When an O atom (in C10H14CuO4; bonded to C, and to 2 Mo of the surface; O-C 1.32 Å, O-surface Mo 2.17 to 2.22 Å) of the adsorbed product of the step Cu(acac)2 → Cu(acac)* + acac* on bare Mo(110) (coverage 0.89 per nm²) is calculated with RPBE ΔSCF on r2SCAN+rVV10 geometries (remark: its lab check passed, but had no case like this; the product may have lower forms), the O 1s core-level binding energy relative to EF (calibrated against one experimental peak) is 532.14 eV.

We ran r2SCAN+rVV10 on t-Hf₀.₅Zr₀.₅O₂:Gd (P42/nmc) with 6.25% Gd on the cation sublattice and 1.56% charge-compensating V_O on the O sublattice (clamped to the polar phase's (111) plane at 0% biaxial strain, in its own lowest orientation, one quasi-random Hf15Zr15Gd2O63 cell) (remark: the tetragonal cell is distorted, and is tetragonal only on average) and found that its mass density is 8.255 g/cm3 and its effective IR-active phonon frequency is 233 cm^-1.

When hafnium-site silicon neighboring oxygen-site fluorine (SiHf–FO) in HfO₄Zr (Pc) (polar orthorhombic phase, Hf and Zr in alternate (001) planes, charge +1, on the O site with 2 Hf at 2.04 to 2.13 Å and 1 Zr at 2.17 Å, atom: Hf with 1 F at 2.07 Å and 6 O at 2.10 to 2.22 Å, 2.1 Å from the defect) is calculated with r2SCAN meta-GGA, the ground-state partial charge on hafnium from Bader analysis is 2.68 e and the shift in the QTAIM atomic charge of Hf from its value in the defect-free crystal is 0.02 e.

When an O atom (bonded to 2 In and 2 Ga at 1.87 to 2.54 Å) in non-crystalline In-Ga oxide of metal composition In:Ga = 1:1 (defect-free, quenched sample 1) is calculated with r2SCAN meta-GGA (remark: such values missed their lab check; a learned potential made the glass), the C_Q (e²qQ/h) of ¹⁷O is 3.81 MHz and the quadrupolar asymmetry parameter ηQ is 0.61.

When a Cl atom (bonded to Ta, and to Zn of the surface) of intact adsorbed TaCl5 on amorphous InGaZnO₄ with 6.9 OH groups/nm² (coverage 0.86 per nm²) is calculated with r2SCAN ΔSCF on r2SCAN+rVV10 geometries (remark: not checked against measurements; one small patch, and a learned potential made the glass; the surface is metastable, as it has a lower form; at best metastable, as a reacted form is lower; a bond of the surface opens), the shift in chlorine 2p3/2 binding energy from that of chlorine bonded to tantalum at a distance of 2.32 Å in TaCl₅ vapour is -1.84 eV, the initial-state part of the Cl 2p3/2 shift (relative to Cl bonded to Ta in gaseous TaCl5, 2.32 Å from its heavy neighbour) is -0.85 eV and the final-state (screening) part of the Cl 2p3/2 shift (relative to Cl bonded to Ta in gaseous TaCl5, 2.32 Å from its heavy neighbour) is -0.99 eV.

We ran DFT (PBEsol) on Ru at the Cu(111)/C-terminated 3C-SiC(-1-1-1) coincidence interface (one solute atom per 0.72 nm², matched at 13:9 surface cells, rotated by 13.9°, SiC strained by -1.4% and -1.4%) (remark: not checked against measurements; an idealized interface, with no sites tried inside the SiC) and found that its lowest segregation energy, referenced to a substitutional site in bulk Cu (negative values favour segregation) is -0.15 eV.

We ran r2SCAN+rVV10 on the reaction Si-O + H2 → Si-H + H-O of one molecule with one Si-O bond in a-SiO₂ (at the bond with the lowest transition state found) (remark: barely checked against measurements; a learned potential made the glass; probably about 0.2 eV too low, to judge by coupled cluster on molecules) and found that its activation energy Ea from the lowest-energy pre-reaction state at the bond is 1.89 eV.

We ran ωB97M-V//ωB97X-D3(BJ) on the gas-phase reaction C6H5NH2 + cyclo[OSiH2OSiH2] → C6H5NHSiH2OSiH2OH (second reactant: a molecular model of a siloxane ring of two Si; surface modeled: silica) and found that its Eckart tunneling correction factor for the highest transition state at 100 °C is 1, its Eckart tunneling correction factor for the highest transition state at 200 °C is 1, its Eckart tunneling correction factor for the highest transition state at 300 °C is 1 and its Eckart tunneling correction factor for the highest transition state at 400 °C is 1.

When a gallium vacancy neighboring nitrogen-site arsenic (VGa–AsN) in GaN (charge -2, spin 1/2, about Cs symmetry, nucleus: Ga with 3 N at 1.94 to 1.97 Å and 1 As at 2.37 Å, 2.37 Å from the atom with the most spin) is calculated with r2SCAN on HSE06 geometries, the ⁶⁹Ga nuclear quadrupole coupling eQV_zz/h is -8.84 MHz and the net spin within the atom's Voronoi cell is 0.040 electrons.

We ran HSE06 ΔSCF on r2SCAN+rVV10 geometries on an O atom (in C7H12NOZr; bonded to H and Zr, and to Zr of the surface) of the adsorbed product of the step O-Zr(C5H5)(NMe2)2* + H2O → O-Zr(C5H5)(NMe2)(OH)* + HNMe2 (earlier: ZrCp(NMe2)3 binds at O-H and loses NMe2 as HNMe2) on OH-terminated m-ZrO₂(-111) (4.5 bridging OH nm⁻²) (coverage 0.75 per nm²) (remark: its lab check passed, but had no case like this; the product may have lower forms) and found that its O 1s BE (vs. E_vac of the adsorbate-free surface, one-point calibration to experiment) is 536.67 eV and its O 1s binding energy shift relative to the substrate peak is 2.03 eV.

We ran r2SCAN-D4/SMD//B3LYP-D4 on H₂O₂ + Si(OH)₃(SiH₂OH) → H₂O + Si(OH)₃(OSiH₂OH) (in water) (undissociated molecules at 1 mol/L in pure water, no explicit solvent) (remark: checked against only a few measurements) and found that its ΔG at 25 °C is -573.9 kJ mol⁻¹.

When HfCp(NMe2)3 adsorbed on amorphous HfO2 with 6.7 OH per nm² (coverage 0.84 per nm², intact) is calculated with r2SCAN+rVV10 (remark: one small patch, and a learned potential made the glass; at best metastable, as a reacted form is lower in r2SCAN+rVV10; a bond of the surface opens), the net Bader charge of the adsorbate is 0.07 e and the adsorption-induced change in vacuum level, ΔE_vac is -0.22 eV.

We ran r2SCAN+rVV10 on a free-standing (110) film of 4 cation layers cut from rutile (P42/mnm) TiO2 (2×1 cell, with 2 HCl taken up on each face per 38 Å² cell) (remark: not checked against measurements; sensitive to the arrangement of H; the k-mesh can miss a band edge) and found that its energy from the valence band maximum to the vacuum level (average of both surfaces) is 7.58 eV, its electron affinity averaged over both surfaces is 5.21 eV and its computed band gap (counting any surface states) is 2.4 eV.

When gaseous TaFCl4⁺ (doublet, cation of: tetrachlorofluorotantalum) is calculated with ωB97X-D3(BJ), the lowest spin population on an individual chlorine atom from Hirshfeld analysis is 0.00 and the highest Cl Hirshfeld spin population is 0.50.

We ran LAK on r2SCAN geometries on a Ga atom (bonded to 4 O at 1.83 to 1.92 Å) (the higher in coupling of 2 such) in non-crystalline Ga-Zn oxide of metal composition Ga:Zn = 2:1 (defect-free, quenched sample 1) (remark: such values missed their lab check; a learned potential made the glass; the sign means little, as η is near 1) and found that its ⁷¹Ga quadrupole coupling constant (C_Q) is 15.7 MHz.

We ran optB88-vdW//rev-vdW-DF2 on adsorbed layer of P atoms on Pt(111) (1.29 nm² cell) (remark: the surface itself rearranges) and found that its integral formation energy per adsorbate at 9.3 nm⁻², PH₃(g)/H₂(g) references is -1.28 eV and its integral formation energy per adsorbate at 11.7 nm⁻², PH₃(g)/H₂(g) references is -1.04 eV.